{"formula": "Y₆Mg₂₃Pt", "sg": "No. 225", "xc": "r2SCAN meta-GGA", "reflectance at 450 nm [%]": 69, "reflectance at 550 nm [%]": 69, "reflectance at 633 nm [%]": 69, "reflectance at 650 nm [%]": 68}
{"formula": "C₅H₈N₂O₅", "sg": "No. 2", "xc": "r2SCAN+rVV10", "per-atom electron population of the occupied C(2p) states": 2.1, "C 2p-band center vs. VBM (occupied states) [eV]": -5.42, "per-atom electron population of the occupied H(1s) states": 0.5, "H 1s-band center vs. VBM (occupied states) [eV]": -6.38, "per-atom electron population of the occupied O(2p) states": 4.7, "O 2p-band center vs. VBM (occupied states) [eV]": -3.63}